DD-PBE0 on HSE06 geometries run on bixbyite In2O3 (No. 206), vacancy–N complex (VIn–NO), charge 0, spin 1, on the In site with 6 O at a mean 2.19 Å, about C1 symmetry, nucleus: In with 5 O at 2.09 to 2.18 Å, 3.47 Å from the atom with the most spin finished: quadrupole coupling eQVzz/h of ¹¹⁵In = 322 MHz, net spin on the atom (in its Voronoi cell) = 0.009 electrons